Simulation summary

## PtOF2 (space group Pca21)
r2SCAN and r2SCAN+rVV10 results
remark: signs depend on the cell's orientation
electronic contribution to the electro-optic coefficient r13: 2.47 pm/V
electronic contribution to the electro-optic coefficient r51: 2.51 pm/V
electronic contribution to the electro-optic coefficient r23: -1.42 pm/V
electronic contribution to the electro-optic coefficient r33: 0.56 pm/V
electronic contribution to the electro-optic coefficient r42: -0.87 pm/V